silicon nitride wet-etch step in which aqueous F⁻ with NH4⁺ breaks the Si-N bond of the model cluster Si(NH2)3-N(SiH3)2, extra explicit H2O: 3, etchant: 1 mol/L, preassociated, mechanism: associative by r²SCAN-D4/SMD//B3LYP-D4 (remark: this method missed its lab check) => ΔG(INT3, adduct) vs. separated reactants at 25 °C -26.2 kJ/mol, G(TS4) − G(separated reactants) for Si-N cleavage at 25 °C 35.5 kJ/mol, relative free energy of the product complex (PC) at 25 °C, with the sum of the isolated reactants set to zero -50.9 kJ/mol
H interstitial in amorphous In-Ga-Zn-O (In:Ga:Zn = 4:2:3), charge state -1, H bonded to two In atoms (1.87 and 1.91 Å), closest O 2.65 Å away from H by DFT (r2SCAN) (remark: a learned potential made the glass; this method's wavenumbers just missed their lab check) => largest harmonic wavenumber of the hydrogen vibrations 1515 1/cm, H Bader charge -0.43 e
isolated neutral N–Ba atom pair, lowest state found, referenced to the free atoms by scalar-relativistic LDA (remark: not checked against measurements) => E_int at R = 0.2 Å 7155.3 eV, E_int at R = 0.25 Å 4405.7 eV, E_int at R = 0.3 Å 2904.0 eV, E_int at R = 0.35 Å 2020.9 eV, E_int at R = 0.4 Å 1450.9 eV, E_int at R = 0.45 Å 1055.1 eV
acetylacetone (enol) adsorbed on Mo(110), with half a layer of O in threefold hollows (2×1), adsorbed as the whole molecule, 0.89 per square nanometre by rev-vdW-DF2 (remark: not checked against measurements; at best metastable, as a reacted form is lower in r2SCAN+rVV10) => adsorption energy (negative if bound) -1.06 eV
*HCOOH → *COOH + *H over Ru(10-11) by harmonic transition-state theory on optB88-vdW//rev-vdW-DF2 (remark: the same calculation in rev-vdW-DF2 missed its lab check on barriers) => decadic logarithm of the forward rate coefficient in s⁻¹ at 200 °C 12.5, decadic logarithm of the forward rate coefficient in s⁻¹ at 300 °C 12.7, decadic logarithm of the forward rate coefficient in s⁻¹ at 400 °C 12.8, log10 of the backward rate constant in site⁻¹ s⁻¹ at 300 °C and unit coverages 5.0, common logarithm of the reaction probability per molecule striking the surface from the gas at 300 °C 0.0
isolated slab with 8 metal-atom layers built from bulk ferroelectric Pca21 ZrO2 in the (101) orientation, P ∥ c, 3 HCl(ads) per face, 37 Å² cell by r²SCAN on r²SCAN+rVV10 geometries (remark: not checked against measurements; it may have no barrier to the lower form; sensitive to the arrangement of H; only metastable) => vacuum level difference between the polar faces (positive minus negative) -0.38 eV
monoclinic HfO2 (P21/c), interstitial F next to interstitial H, charge -1, spin 1/2, about C1 symmetry, nucleus: O with 4 Hf at 2.14 to 2.27 Å, 2.15 Å from the atom with the most spin by PBEsol on HSE06 geometries (remark: this charge is never the stable one) => Fermi contact hyperfine coupling a_iso of ¹⁷O 0.34 MHz, axial component of the ¹⁷O hyperfine tensor, (A∥ − A_iso)/2 -5.64 MHz, oxygen-17 quadrupole coupling constant (QCC) 0.29 MHz, atomic spin population (Voronoi partitioning) 0.070 electrons
ZrAl3 (Pm-3m), zirconium interstitial (Zr_i) by LAK + defect scattering theory (remark: not checked against measurements) => Δρ0/c in the dilute limit 15.6 μΩ cm per at.%
MoN (Pnma), Al migration by the vacancy mechanism, on Mo's site, paired with a vacancy of Mo, axes b < c < a, rich limits set by the pure elements or spontaneous vacancies, ignoring other compounds by optB86b-vdW on r²SCAN geometries (remark: the same calculation in r2SCAN missed its lab check; the perfect host can distort, which makes this less sure; a structure wasn't relaxed in its final electronic state; diffusion in real samples may be far faster) => activation energy for diffusion including vacancy formation in the molybdenum-rich limit 3.62 eV, activation energy for diffusion including vacancy formation in the nitrogen-rich limit 2.55 eV
dried non-crystalline SiO2 featuring exposed, strained Si sites and free OH groups at an areal density of 1.4 nm⁻², reaction [C6H6N]* + Ru(tmm)(CO)3 → [C6H6N]Ru(tmm)(CO)2* + CO (Ru(tmm)(CO)3 = tricarbonyl(trimethylenemethane)ruthenium) at a full inhibitor layer of aniline (bound by aniline → C6H6N* + H*; 1.4 per nm²), less one molecule per cell,, 1.45 nm² supercell, gas pressure 10 Pa by transition-state theory on HSE06-D3(BJ)//r²SCAN+rVV10 (remark: not checked against measurements; an unconfirmed saddle; one patch of a glass that a learned potential made; the separated products may be too high; the slab has a lower form; with estimated vibrations) => log10 of the site-normalised net rate (s⁻¹) at 150 °C, parallel reactions not considered -18.2, log10 of the site-normalised net rate (s⁻¹) at 250 °C, parallel reactions not considered -14.9, log10 of the site-normalised net rate (s⁻¹) at 350 °C, parallel reactions not considered -12.7
electron-impact fragmentation of Pb(OH)4 gas into the positive ion Pb(OH)3⁺ and the negative ion OH⁻ by B2GP-PLYP-D3(BJ)//ωB97X-D3(BJ) (remark: not checked against measurements) => thermodynamic threshold (T = 0 K) 9.40 eV
gas-phase ion-pair formation e⁻ + Hf(OMe)3 → Hf(OMe)2⁺ + OCH3⁻ + e⁻ by B2GP-PLYP-D3(BJ)//ωB97X-D3(BJ) (remark: not checked against measurements) => thermodynamic threshold (T = 0 K) 9.53 eV